* Mo (bcc) sigma-5 (310)[001] symmetric tilt boundary containing W, substituting for Mo 1.2 Å from the boundary plane, one solute atom per 0.78 nm²: r²SCAN (remark: this method missed its lab check) ΔE_seg (bulk Mo substitutional reference, negative = exothermic segregation) 0.13 eV